{"formula": "α-cristobalite SiO2 (101) slab, OCH3 coverage 4.9 nm⁻²", "case": "etch step (*O)3Si(OCH3) + HF(g) → (*O)2SiF(OCH3) + *OH (HF breaking the Si-O back bond), periodic slab with a lateral area of 1.63 nm²", "xc": "r2SCAN+rVV10", "remark": "charges from the smooth valence density", "Bader charge of the reacting Si atom at the transition state [e]": 3.24, "Bader charge of the reacting O atom at the transition state [e]": -1.56, "Bader charge of the reacting F atom at the transition state [e]": -0.81, "Bader charge of the reacting H atom at the transition state [e]": 0.70}